Computed values

formula	symmetry	case	functional	result	observed
Co8SiGe3	P-6m2	at 2.5 GPa	PBEsol	density of states within about 0.4 eV of the Fermi level 1.168 states/eV per atom	-
SrCaTa2O6	I-42m, tetragonal	12 GPa	PBEsol	density of states within about 0.2 eV of the Fermi level 0.265 states/eV per atom	-
Ba3MnGe5O14	P321, trigonal	-	r2SCAN	largest spin moment on one atom 4.540 μB	-
Sc2AlIn3N6	P1, triclinic	5 GPa	PBE	lattice constant a 5.955 Å; lattice constant b 5.965 Å; lattice constant c 6.443 Å; density 5.368 g/cm³; mean distance to the nearest neighbour 2.015 Å; shortest distance from In to its first shell of neighbours 2.119 Å	-
AuAlSe2	-	sheet, +0.75% biaxial strain in its plane	RPBE	energy relative to the unstrained cell 0.629 meV/atom; mean in-plane stress, positive in tension 0.322 N/m	-
fluorite-type cobalt disilicide	-	biaxial ε∥ = -1.5%, (111) plane	AM05	density of states within about 0.2 eV of the Fermi level 0.330 states/eV per atom; mean Fermi velocity 7.636 10⁵ m/s	-
PbHfO2S	P4/mmm	at 3 GPa	PET-OMat-S (machine-learned potential)	lowest optical phonon at the zone centre (negative if imaginary) -163.5 cm⁻¹	-
carbon (C)	Fd-3m, cubic	biaxial ε∥ = +3%, (001) plane	GFN1-xTB (tight binding)	calculated smallest direct gap 4.966 eV	unstrained C (diamond, Fd-3m): smallest direct gap 7.3 eV